- Zn2Hf2SO5 (space group P1): DFT (r2SCAN) mean bond length at the S site for 4-fold coordination 2.488 angstrom
- Ag1 Co1 S1 Se1 (space group Cm): DFT (r2SCAN) mean bond length at the S site for 4-fold coordination 2.287 angstrom, mean bond length at the Se site for 4-fold coordination 2.402 angstrom